SiH₃SiH₂ on F/Mo(110) at an F precoverage of 7.1 atoms/nm², simulation cell of 1.12 nm² in the surface plane by r2SCAN+rVV10//rev-vdW-DF2 (remark: the same calculation in rev-vdW-DF2 missed its lab check on clean surfaces; the layer rearranges into a higher form than its reference, and a lower one may exist; an adsorbate has partly split) → formation energy w.r.t. SiH₄(g) + H₂(g) -3.71 eV, ΔE_ads relative to the clean surface (positive = weaker adsorption) -1.24 eV
an O vacancy near the interface of amorphous HfO2 on amorphous In2O3, 0.3 Å into the amorphous In2O3 from interface 2, at a site bonded to 2 Hf + 2 In by HISS (remark: one site in one model; one charge is only metastable; the defect moves or rebonds away from this site; not converged with the cell's size; a lower structure may be missing; the same calculation in HSE06 missed its lab check) → E_t − E_v (+2/0), a-In₂O₃ 4.09 eV
the reaction CH3CH(CH3)NCH2* → CH3CH(CH3)NCH* + H* on Al/Co-terminated CoAl(110) by RPBE//rev-vdW-DF2 → forward barrier E_a,fwd, referenced to the adsorbed reactant 0.05 eV, transition-state energy relative to the gas-phase reactant -0.76 eV
hydrogen-terminated silicon (111) surface (one H per topmost atom) after replacing 2.6 hydrogen atoms per square nanometer with chlorine, recoil ejection of SiCl from the surface, individual trajectory after a 9.603 eV surface-normal kick toward the vacuum on SiCl as a whole, linked to the slab by 3 Si–Si bonds, its Si located 2.08 Å below the uppermost atom, 1.15 nm² cell at 0 K by r2SCAN molecular dynamics → magnetic moment enclosed by the atom-centred spheres of the SiCl at a simulation time of 124.17 fs 0.29 Bohr magnetons
gallium nitride (GaN), point defect O_{N}, +1 charge state, 1 × 10²⁰ defects per cm³, at 300 K within the relaxation time approximation, excluding scattering by free carriers by r2SCAN + T-matrix and Boltzmann transport (remark: this method missed its lab check on dopants that give free carriers; the defect's scattering is probably a little low) → frequency at which the cumulative κ_L reaches 50% of its total 2.8 THz, phonon mean free path (MFP) at which cumulative κ reaches 50% of the total 580 nm
gas-phase reaction Ta(NEt)I3 → Ta(NEt)I2 + I by PBE0-D3(BJ) → length of the Ta-I bond to the dissociating ligand before dissociation 2.642 Å, summed Wiberg-Mayer bond order to the departing ligand 1.03, relaxed force constant of the breaking bond 184 N/m, Bader charge of the leaving ligand in the reactant -0.48 e, D_e (frozen fragment geometries) 389 kJ/mol
amorphous InGaZnO₄ cooled from the melt at 3 K/ps, O atom (bonded to 2 In and 1 Zn; 3.06 Å from the defect) at an O vacancy (charge +2; the missing O was bonded to 1 In, 1 Ga and 1 Zn; nearest metals Ga at 2.2 Å, In at 2.3 Å, Zn at 2.3 Å, Zn at 2.7 Å and Zn at 3.2 Å) by r2SCAN (remark: not checked against measurements; a learned potential made the glass; without the cell's charged background, about 0.2 eV higher per unit of positive charge; with the core hole its sign may differ) → initial-state contribution to the O 1s binding energy shift from the average over O atoms in the defect-free film -0.17 eV, initial-state O 1s core-level shift (CLS) from the same atom's binding energy in the pristine structure 0.31 eV
clean TiN(100), reaction [C4H4N]* + Ru(tmm)(CO)3 → [C4H4N]Ru(tmm)(CO)2* + CO (Ru(tmm)(CO)3 = tricarbonyl(trimethylenemethane)ruthenium) at a full inhibitor layer of pyrrole (bound by pyrrole → C4H4N* + ½ H2; 3.9 per nm²), cell footprint 1.78 nm², gas pressure set to 10 Pa by transition-state theory on rev-vdW-DF2//r2SCAN+rVV10 (remark: not checked against measurements; a higher saddle may lie on the way; from a constrained structure, not a true saddle; with estimated vibrations) → log10 of the probability of reaction per gas-surface collision at 250 °C -23.5
Si adatom overlayer on Ru(10-11), simulation cell of 0.93 nm² in the surface plane by r2SCAN+rVV10//rev-vdW-DF2 → mean formation energy per adsorbate at 17.3 per nm², against SiH₄(g) and H₂(g) -1.17 eV, mean formation energy per adsorbate at 19.4 per nm², against SiH₄(g) and H₂(g) -1.04 eV
RhCl on O/Rh(111) at an O precoverage of 6.0 atoms/nm², simulation cell of 1.01 nm² in the surface plane by optB88-vdW//rev-vdW-DF2 (remark: the same calculation in rev-vdW-DF2 missed its lab check on clean surfaces) → formation energy, ΔE_form, using solid Rh, HCl gas and H₂ gas as references 0.25 eV, ΔE_ads relative to the clean surface (positive = weaker adsorption) 0.13 eV
Hf/N-terminated HfN(100) with an adlayer of N atoms, simulation cell of 1.03 nm² in the surface plane by harmonic free energies on r2SCAN+rVV10//rev-vdW-DF2 (remark: not checked against measurements; rough, and ignores reactions) → equilibrium adlayer density at 200 °C in 10 Pa N₂ 0.0 per nm², equilibrium adlayer density at 300 °C in 10 Pa N₂ 0.0 per nm², equilibrium adlayer density at 400 °C in 10 Pa N₂ 0.0 per nm²
NiAl (space group Pm-3m), Mo migration by the vacancy mechanism, on Al's site, paired with a vacancy of Al, rich limits set by the pure elements or spontaneous vacancies, ignoring other compounds by r2SCAN (remark: this method missed its lab check; diffusion in real samples may be far faster) → diffusion activation energy at the equilibrium vacancy concentration under Ni-rich conditions 2.87 eV, diffusion activation energy at the equilibrium vacancy concentration under Al-rich conditions 3.93 eV
gas-phase reaction InEt3 → InHEt2 + C2H4 by PBE0-D3(BJ) (remark: not checked against measurements) → ΔH^‡(298 K), single step 137.7 kJ/mol, activation entropy ΔS‡ at T = 298 K and p = 1 bar for a single step -26 J/(mol K)
a-HfO₂ between two TiN(001) contacts (5.2 extra O/nm²), mean line of the regular Hf atoms 3 to 5.5 Å from the metal in the amorphous HfO2 in a stack by LAK ΔSCF on r2SCAN geometries (remark: one small model of the interface; the stack has a lower, rebuilt form; the oxide's binding energies are probably too high) → ΔBE (Hf 4f, Fermi-referenced solid minus vacuum-referenced HfF₄ gas) -8.65 eV
reaction Mo((CH3)3CN)2(N(CH3)2)2* → Mo((CH3)3CN)2(N(CH3)2)* + N(CH3)2* on Si-terminated hexagonal MoSi2(10-11) by RPBE//rev-vdW-DF2 (remark: this method puts whole depositions too far uphill) → energy of reaction with all species adsorbed separately -1.97 eV
α-cristobalite SiO₂(101) slab with single (Q3) silanols at a coverage of 4.9 nm⁻², surface O atom (bonded to H and Si, and to Hf of the adsorbate; level with the adsorbate-free surface's top heavy atom) beside the adsorbed product of the step Hf-O-H* + Hf(NMe2)4 → Hf-O-Hf(NMe2)3* + HNMe2 (earlier: HfCl4 binds at O-H and loses Cl as HCl, then H2O replaces the grafted group's Cl with OH, releasing HCl (three times)), coverage 0.61 × 10¹⁴ cm⁻² by r2SCAN ΔSCF on r2SCAN+rVV10 geometries (remark: its lab check passed, but had no case like this; the product may have lower forms) → O 1s core-level binding energy (CLBE, from the surface's pre-adsorption vacuum level, aligned to one measured peak) 539.43 eV, E_B(O 1s) − E_B(substrate O 1s) 1.46 eV, initial-state contribution to the substrate-referenced oxygen 1s binding-energy shift 1.31 eV, O 1s XPS shift due to final-state effects, measured from the substrate's own peak 0.15 eV
ZrO₂ + 25 at.% Ce (cation basis), orthorhombic Pbca, antipolar, cell and ions relaxed to zero stress, single Zr₂₄Ce₈O₆₄ SQS cell by r2SCAN+rVV10 → effective number of nearest neighbors of Ce 6.8, d_mean(Ce), bond length 2.277 Å, effective number of nearest neighbors of Zr 6.8, d_mean(Zr), bond length 2.158 Å, effective number of nearest neighbors of O 3.4, d_mean(O), bond length 2.180 Å
Cd adatom on freestanding h-BN monolayer with one B vacancy and 3 O substituents on its rim, at the transition state for crossing the sheet by r2SCAN+rVV10 → energy cost of deforming the sheet 6.97 eV
EtSH adsorbed on fluorinated α-Al2O3(0001), with 15.3 bridging F per nm², adsorbed as the whole molecule, 0.73 per square nanometre by rev-vdW-DF2//r2SCAN+rVV10 (remark: not checked against measurements) → E_ad (negative values indicate attraction to the surface) -0.25 eV
aluminum arsenide (AlAs) (space group F-43m), (111) intrinsic stacking fault, 3% compressive strain normal to the plane, including the work done against the constant normal stress, periodic repeat of 45 Å by HSE06 on r2SCAN geometries (remark: not checked against measurements; a shift away from the gap comes only from the repetition) → calculated band-gap shrinkage -0.034 eV, ΔE_v relative to the perfect crystal -0.002 eV, conduction band offset relative to the perfect crystal (positive upward) 0.032 eV
amorphous phase of In-Ga-Zn-O with 3:1:2 cation stoichiometry, In atom (bonded to 5 O; to 4 O without the defect; 2.48 Å from the defect) at interstitial H (charge -1; as a hydroxyl; nearest metals In at 2.4 Å, In at 2.5 Å, Ga at 2.6 Å, Zn at 2.7 Å and Zn at 2.8 Å) by r2SCAN (remark: not checked against measurements; a learned potential made the glass; metals trap two of the electrons, and in HSE06 such forms are almost never as stable as charge +1; without the cell's charged background, about 0.2 eV higher per unit of positive charge; with the core hole its sign may differ) → initial-state contribution to the In 1s binding energy shift from the average over In atoms in the defect-free film -0.05 eV, initial-state In 1s core-level shift (CLS) from the same atom's binding energy in the pristine structure -0.39 eV
noncentrosymmetric orthorhombic Pca2₁ polymorph of Hf₀.₅Zr₀.₅O₂, -1% biaxially strained (001) film, disorder represented by a single Hf₁₆Zr₁₆O₆₄ SQS, concerted polarization flip along the tetragonal pathway by r2SCAN (remark: not checked against measurements) → ferroelectric switching barrier 64.4 meV per formula unit, P_s = ΔP/2 along the c axis 55.5 μC cm⁻²
the gas-phase ion-pair formation e⁻ + C2F5COF → C2F5⁺ + FCO⁻ (much stretched) + e⁻, parent molecule: pentafluoropropionyl fluoride by PBE0-D3(BJ)//ωB97X-D3(BJ) (remark: not checked against measurements) → 0 K thermochemical threshold energy 10.77 eV
the aqueous cleavage of the Al-N bond of Al(OH)2(H2O)-NHAl(OH)2(H2O) (a cluster model of AlN) by water, 3 further explicit waters, in pure water, hydrolysis by ωB97M-V/SMD//B3LYP-D4 (remark: this method missed its lab check; the metal has fewer neighbors than in many solids, so may react far more easily than its film; the metal may hold too few waters; ωB97M-V's barriers on metals are below measured ones; forms with a further bridge, which can be much lower, were left out) → Gibbs free energy barrier at 25 °C (largest rise from the reactants or any preceding minimum) 61.4 kJ/mol, log₁₀(k_TST/s⁻¹) per bond (pure H₂O, 25 °C) 2.0